Computed values

PBEsol run on TiSi5N8 [I-4] (remark: doubtful: it includes the strain energy of another functional's geometry) finished: formation energy = -1.33 eV/atom
LDA run on rock-salt ZrC [Fm-3m] finished: formation energy = -0.94 eV/atom [observed: formation enthalpy -196.6 kJ/mol (B1, 298 K)]
PBE run on BaSrZr2O6 [Amm2] (remark: doubtful: it includes the strain energy of another functional's geometry) finished: formation energy = -3.40 eV/atom
LDA run on TiSn3S8 [R-3m] finished: formation energy = -0.69 eV/atom